Simulation summary

Task: estimate the optB88-vdW result for MgLaCu2 (Fm-3m) (biaxially strained by +2.4% in the (111) plane).
Answer: density of electronic states g(E) within roughly 0.2 eV on either side of the Fermi level 0.737 states/eV per atom, Fermi velocity averaged over the Fermi surface 4.112 10⁵ m/s and average of the two in-plane principal stresses (tension taken as positive) 1.723 GPa

Task: estimate the optB88-vdW result for MgTi2W (P4/mmm).
Answer: density of electronic states g(E) within roughly 0.2 eV on either side of the Fermi level 1.067 states/eV per atom and Fermi velocity averaged over the Fermi surface 2.573 10⁵ m/s